| Crystal | Case | Theory | Remark | C_Q (e²qQ/h) of ¹⁷O [MHz] |
|---|---|---|---|---|
| amorphous InGaZnO4 | O atom (bonded to 2 Ga and 2 Zn; 2.44 Å from the defect) at interstitial H (charge +1; as a hydroxyl; nearest metals Zn at 2.3 Å, Zn at 2.3 Å, Zn at 2.5 Å, In at 2.6 Å and Ga at 2.9 Å) | HSE06 on r2SCAN geometries | such values missed their lab check; a learned potential made the glass | 4.39 |